gallium(III) arsenide, vacancy-gallium pair (V_As–Ga_As), charge 0, spin 1/2, about C1 symmetry, nucleus: As with 4 Ga at 2.45 to 2.50 Å, 4.12 Å from the atom with the most spin
functional: r²SCAN on HSE06 geometries
⁷⁵As NQCC: 19.7 MHz
spin-up minus spin-down electron count in the atom's Voronoi cell: 0.063 electrons